First-principles data

LC-ωPBE run on Al2NP (space group R3m), at 2 gigapascals (remark: doubtful) finished: theoretical band gap = 5.30 eV
r²SCAN run on copper germanium sulfide (space group Imm2), biaxial ε∥ = +4.5%, (100) plane finished: volume per atom = 19.3 Å3/atom
r²SCAN run on Bi2CuAgO4 (space group P-6m2), on the lattice of Y2CuAgO4 finished: harmonic mean of the directional hole effective masses = 1.267 m0
rVV10 run on C20H16Br4FeS8Se8 (space group P-1), uniaxially strained by +0.5% along [010] finished: volume per atom = 15.7 Å3/atom